Compound	Symmetry	Case	Method	Remark	Result
indium gallium aluminum nitride (In2GaAlN4)	#8	-	PET-OMat-S (machine-learned potential)	-	volume 13.5 Å³ per atom
intermetallic InAlBi2	#166	-	LDA	-	density of states within about 0.2 eV of the Fermi level 0.575 states/eV per atom; mean Fermi velocity 8.684 10⁵ m/s
Ag2InGaS4	I-4	-2.4% uniaxial strain along [001]	GGA-PBE	-	mean transverse strain 0.976 %
intermetallic AgCu2In	#216	-	PET-OMat-S (machine-learned potential)	-	formation energy 0.08 eV per atom
NaBr	Fm-3m	on the lattice of AgBr	LDA	-	electron effective mass 0.29 electron masses
hafnium zirconium niobium oxide (HfZrNb2O8)	#115	-	r²SCAN	doubtful	density of states within about 0.4 eV of the Fermi level 0.508 states/eV per atom
magnesium cadmium zinc oxide (Mg2CdZnO4)	#12	-	MACE-MPA-0 (machine-learned potential)	-	bulk modulus 146 GPa
barium calcium titanium oxide (BaCaTi2O6)	#38	keeping the BaSrTi2O6 lattice	WC	-	electron effective mass 0.67 electron masses
B1 HfC	-	-	GGA-PBE	-	volume 12.6 Å³ per atom
Hf3ZrN2	Amm2	+1.5% biaxial strain in the (100) plane	GGA-PBE	-	lattice constant a 3.242 Å; lattice constant b 7.666 Å; lattice constant c 7.735 Å; density 11.31 g/cm³; mean distance to the nearest neighbour 2.250 Å; shortest distance from N to its first shell of neighbours 2.233 Å
Sc7InN8	Cmmm	-	r²SCAN+rVV10	doubtful: it includes the strain energy of another functional's geometry	formation energy -1.98 eV per atom
intermetallic TiRuIrAl	#99	-1% strain applied along the [110] axis	GGA-PBE	-	volume 14.2 Å³ per atom